Crystal & Case & Theory & Remark & Mean O 1s core-level binding-energy shift over 32 sites (relative to the O mean in the defect-free film) [eV] & O 1s BE shift vs. the defect-free film's O mean (lowest of 32 sites) [eV] & Shift in O 1s core-electron binding energy (ΔCEBE) from the O average of the film without defects, maximum of 32 sites [eV] & Site-averaged oxygen 1s core-electron binding energy shift (ΔCEBE) for the 5 sites bonded to 2 indium and 1 gallium atoms, relative to the oxygen mean in the defect-free film [eV] & Mean O 1s core-level binding-energy shift over the 3 sites bonded to 2 In, 1 Ga and 1 Zn (relative to the O mean in the defect-free film) [eV] & Mean O 1s core-level binding-energy shift over the 4 sites bonded to 1 In, 1 Ga and 1 Zn (relative to the O mean in the defect-free film) [eV] \\
\hline
InGaZnO4 in a low-density amorphous state at 5.53 g/cm³ & O atom (of those within 4 Å) whose 1s level changes most at an O vacancy (charge +2) & HSE06 ΔSCF on r2SCAN geometries & not checked against measurements; a learned potential made the glass; without the cell's charged background, about 0.2 eV higher per unit of positive charge; some sites include a lasting rearrangement of the glass & 0.48 & -0.94 & 1.58 & 0.16 & 0.72 & 0.31 \\